Formula; System; Functional; Remark; Result
amorphous SiO₂ surface with an OH density of 4.1 nm⁻²; reaction O-H* + Ru(EtCp)(dmpd) → O-Ru(dmpd)* + EtCpH (Ru(EtCp)(dmpd) = (2,4-dimethylpentadienyl)(ethylcyclopentadienyl)ruthenium), 10 Pa gas pressure, 1.45 nm² cell; transition-state theory on optB88-vdW//r²SCAN+rVV10; "r2SCAN+rVV10 missed its lab check on sticking probabilities; an approximate top, which may be no true saddle; one patch of a glass that a learned potential made; the saddle may be that of another motion; the slab has a lower form; with estimated vibrations"; log10 k_fwd (k_fwd in s⁻¹, adsorbed reactant) at 250 °C 2.0
amorphous Si3N4 with 4.3 NH2 and 4.3 NH per nm²; "reaction N-H* + HfCl4 → N-HfCl3* + HCl at a full inhibitor layer of 1,2-ethanedithiol (bound by ethanedithiol + NH2* → C2H5S2* + NH3; 3.4 per nm²), less one molecule per cell,, 1.16 nm² cell, gas at 10 Pa"; transition-state theory on optB88-vdW//r²SCAN+rVV10; "not checked against measurements; a lower path may exist; an unconfirmed saddle; its edge-sharing tetrahedra may be unusually reactive; one patch of a glass that a learned potential made; the reference layer relaxed to a lower form; the slab has a lower form; with estimated vibrations"; log10 k_fwd (k_fwd in s⁻¹, adsorbed reactant) at 250 °C -2.2
amorphous Al₂O₃ surface with an OH density of 7.2 nm⁻²; "reaction O-[C4H12NSi]* + MoO2Cl2 → O-MoOCl2(O[C4H12NSi])* at a full inhibitor layer of bis(dimethylamino)dimethylsilane (bound by SiMe2(NMe2)2 + H* → SiC4H12N* + C2H7N; 1.8 per nm²), less one molecule per cell,, 10 Pa gas pressure, 1.11 nm² cell"; transition-state theory on HSE06-D3(BJ)//r²SCAN+rVV10; "not checked against measurements; an unconfirmed saddle; one patch of a glass that a learned potential made; other bonds change too; the slab has a lower form; with estimated vibrations"; log10 k_fwd (k_fwd in s⁻¹, adsorbed reactant) at 400 °C 3.1
amorphous HfO₂ surface with an OH density of 6.7 nm⁻²; "reaction MeSH → SMe* + H* (by S-H scission; MeSH = methanethiol), 10 Pa gas pressure, 1.19 nm² cell"; transition-state theory on HSE06-D3(BJ)//r²SCAN+rVV10; "r2SCAN+rVV10 missed its lab check on sticking probabilities; one patch of a glass that a learned potential made; other bonds change too; with estimated vibrations"; log10 k_fwd (k_fwd in s⁻¹, adsorbed reactant) at 250 °C 9.4